At the PBEsol ΔSCF on HSE06+D3(BJ) geometries level, a Hf atom (bonded to 6 O at 2.02 to 2.46 Å; 2.1 Å from the defect's centre; 2.0 Å into the amorphous HfO2 from the interface) at an O dangling bond (backed by one Hf) (charge -1; 2.0 Å into the amorphous HfO2 from the interface) in a stack of amorphous HfO2 on single-layer MoS2 (remark: atoms' shifts narrowly missed their lab check; one small model of the interface; the frozen core made Hf's shifts 21% too large in test molecules) shows a Hf 4f core-level shift relative to the same atom in the defect-free structure of -0.18 eV, a Hf 4f ΔBE, initial-state part (with defect minus without, same atom) of -0.15 eV and a final-state contribution to the Hf 4f core-level shift relative to the same atom without the defect of -0.03 eV.
At the PBEsol ΔSCF on r2SCAN geometries level, rhodium in an interstitial position in baddeleyite-type HfO2 (charge +1, atom: Hf with 7 O at 2.08 to 2.24 Å and 1 Rh at 2.51 Å, 2.5 Å from the defect) (remark: such values missed their lab check, which had only other elements; the frozen core may make Hf's shifts 10 to 20% too large) shows a Hf 4f core-level shift relative to the perfect crystal of -0.02 eV.
According to PBEsol ΔSCF on HSE06 geometries, a Hf atom (bonded to 6 O at 2.03 to 2.25 Å and 1 H at 2.04 Å; bonded to the added H; 1.0 Å into the monoclinic HfO2 from the interface) at an O vacancy with added 2 H (charge 0; 0.3 Å into the amorphous SiO2 from the interface) in a stack of interface model of monoclinic HfO2(001) on a-SiO2 (remark: atoms' shifts narrowly missed their lab check; one small model of the interface; atoms move off their sites; the frozen core made Hf's shifts 21% too large in test molecules) has a ΔE_B(Hf 4f) relative to the average inside defect-free monoclinic HfO2 of 0.14 eV, an initial-state contribution to the Hf 4f core-level shift relative to the average line inside defect-free monoclinic HfO2 of 0.07 eV and a final-state contribution to the Hf 4f core-level shift relative to the average line inside defect-free monoclinic HfO2 of 0.07 eV.
According to PBEsol ΔSCF on HSE06 geometries, a Hf atom (bonded to 7 O at 2.04 to 2.61 Å; 3.4 Å into the amorphous HfO2 from the interface) in a stack of amorphous HfO2 film on amorphous Al2O3 (remark: atoms' shifts narrowly missed their lab check; one small model of the interface; the frozen core made Hf's shifts 21% too large in test molecules) has a Hf 4f core-electron binding energy shift (ΔCEBE), with the a-HfO2 interior average set to zero of 0.23 eV, an initial-state contribution to the Hf 4f core-level shift relative to the mean line inside the amorphous HfO2 of 0.22 eV and a core-hole screening contribution to the Hf 4f shift with respect to the average line in the interior of the amorphous HfO2 of 0.01 eV.
At the PBEsol ΔSCF on HSE06 geometries level, a Hf atom (bonded to 6 O at 2.05 to 2.22 Å; 3.9 Å into the amorphous HfO2 from the SiO2/HfO2 interface nearest the channel's upper face) in a stack of HfO2/SiO2 on Si(001) (model 2) (remark: atoms' shifts narrowly missed their lab check; one small model of the interface; a final state kept from drawing electrons into an empty level; the frozen core made Hf's shifts 21% too large in test molecules) shows a Hf 4f core-electron binding energy shift (ΔCEBE), with the a-HfO2 interior average set to zero of 0.00 eV, an initial-state contribution to the Hf 4f core-level shift relative to the mean line inside the amorphous HfO2 of -0.01 eV and a core-hole screening contribution to the Hf 4f shift with respect to the average line in the interior of the amorphous HfO2 of 0.01 eV.
According to HSE06 ΔSCF on r2SCAN geometries, a vacancy of O next to interstitial H in HfZrO4 [Pc] (polar orthorhombic phase, Hf and Zr in alternate (001) planes, charge -3, on the O site with 2 Zr at 2.04 to 2.16 Å and 1 Hf at 2.13 Å, atom: Hf with 1 H at 2.04 Å and 6 O at 2.04 to 2.22 Å, 2.0 Å from the defect) (remark: such values missed their lab check, which had only other elements; the frozen core may make Hf's shifts 10 to 20% too large; less sure, as charge may have moved towards the hole) has a Hf 4f core-level shift relative to the perfect crystal of -0.72 eV.
At the HSE06 ΔSCF level, a Hf atom (bonded to 6 O at 2.06 to 2.59 Å and 1 Si at 2.68 Å; 1.7 Å from the defect's centre; 1.2 Å into the orthorhombic Hf0.5Zr0.5O2 from the interface) at an O vacancy (charge -2; 0.3 Å into the orthorhombic Hf0.5Zr0.5O2 from the interface) in a stack of orthorhombic Hf0.5Zr0.5O2(100) on amorphous SiO2 (remark: atoms' shifts narrowly missed their lab check; one small model of the interface; the alloy is an ordered stand-in; the frozen core made Hf's shifts 21% too large in test molecules) shows a Hf 4f core-level shift relative to the same atom in the defect-free structure of -1.95 eV.
According to r2SCAN ΔSCF on HSE06 geometries, a Hf atom (bonded to 6 O at 2.02 to 2.29 Å; 2.2 Å from the defect's centre; 5.0 Å into the amorphous HfO2 from the interface) at an O vacancy (charge +2; 5.8 Å into the amorphous HfO2 from the interface) in a stack of amorphous HfO2 on amorphous InGa3Zn2O8 (remark: atoms' shifts narrowly missed their lab check; one small model of the interface; the frozen core made Hf's shifts 21% too large in test molecules) has a Hf 4f core-level shift relative to the same atom in the defect-free structure of 0.53 eV.